Compound	Space group	Method	Volume [Å³ per atom]
W2VAlO8	P2/c	r2SCAN+U	10.3
CsYHgTe3	Cmcm	r2SCAN+rVV10	36.6
Nb7Zn16AsN24	Pm	r2SCANh	12.4
Al12FeMn	Amm2	r2SCAN meta-GGA	14.9